Computed values

PET-OMAD-S (machine-learned potential) run on NaLiBr2 in P4/mmm finished: energy of mixing from NaBr and LiBr in the Fm-3m structure = 31.65 meV/atom